DFT results

When a W atom (in F5W; bonded to 5 F, and to O of the surface) of the adsorbed product of the step O-H* + WF6 → O-WF5* + HF on OH/H-terminated Si0.5Ge0.5(100) (OH on Si and H on Ge of each dimer, alternating sides along the row) (coverage 0.82 per nm²) is calculated with r2SCAN ΔSCF on r2SCAN+rVV10 geometries (remark: not checked against measurements; one random arrangement of the alloy; the product may have lower forms; less sure for a transition metal in a compound), the initial-state component of the W 4f7/2 binding energy shift with respect to W coordinated by 6 F atoms in gaseous WF6 is -1.69 eV.

When a W atom (bonded to 6 F, and to 2 O of the surface) of intact adsorbed WF6 on ZrO2(-111) (monoclinic, hydroxylated, bridging OH at 4.5 nm⁻²) (coverage 0.75 per nm²) is calculated with r2SCAN ΔSCF on r2SCAN+rVV10 geometries (remark: not checked against measurements; a bond of the surface opens; less sure for a transition metal in a compound), the initial-state component of the W 4f7/2 binding energy shift with respect to W coordinated by 6 F atoms in gaseous WF6 is -1.61 eV.